Computed values

* RhPt (space group I41/amd): DFT (PBEsol) ab-plane ρ × λ 3.621 10⁻¹⁶ Ω m², ρ × λ parallel to the c axis 4.361 10⁻¹⁶ Ω m²